formula & space group & system & functional & remark & result \\
\hline
orthorhombic NbCrN2 & Pmm2 & - & WC & - & theoretical band gap Eg 0.00 eV \\
tetragonal ordered Zr0.75Ti0.25N & P4/mmm & +0.75% biaxial strain parallel to (001) & DFT (LDA) & - & density of electronic states g(E) within roughly 0.2 eV on either side of the Fermi level 0.381 states/eV per atom; E_strain 2.623 meV/atom; average in-plane stress (tensile positive) 4.825 GPa \\
SnMoS4 & P3m1 & - & rev-vdW-DF2 & - & density of electronic states g(E) within roughly 0.2 eV on either side of the Fermi level 0.228 states/eV per atom \\
hcp Au & P63/mmc & biaxially strained by +1% in the (11-20) plane, cell otherwise fixed & EAM (force field) & - & E_strain 3.848 meV/atom; average in-plane stress (tensile positive) 3.594 GPa \\
rhombohedral Cu3TaTe3Se & R3m & +1.2% biaxial strain parallel to (10-10) & DFT (PBEsol) & - & V/N 24.8 Å3/atom \\
CaCu5-type LaCu5 & - & - & revTPSS & - & density of electronic states g(E) within roughly 0.2 eV on either side of the Fermi level 0.699 states/eV per atom \\
tetragonal Mn3Co3Pt2 & P4mm & biaxially strained by +2% in the (001) plane, cell otherwise fixed & DFT (PBE) & not the ground state; doubtful & E_strain 7.896 meV/atom \\
orthorhombic MnNiF4 & Cmmm & +0.75% biaxial strain parallel to (100) & DFT (PBEsol) & - & V/N 11.9 Å3/atom \\
trigonal CsLiSO & P3m1 & - & AM05 & doubtful & harmonic average of the effective mass of holes over crystal directions 5.221 m_e \\
P2CO5 & Imm2 & - & DFT (r2SCAN) & doubtful: it includes the strain energy of another functional's geometry & formation energy -0.83 eV per atom \\
2H-WSe2 & P63/mmc & -1.2% biaxial strain in the (0001) plane & PBE+D3(BJ) & - & strain component in the direction normal to (0001) 0.487 % \\
Mg2TiSiO6 & R3 & - & rigid-ion Morse (force field) & - & stiffness matrix element C44 56.37 GPa; Voigt-Reuss-Hill Poisson ratio ν_VRH 0.306; speed of sound (longitudinal, polycrystalline) 8.742 km s⁻¹; aggregate shear-wave velocity VS 4.624 km s⁻¹; Debye temperature derived from elastic moduli 716.6 K \\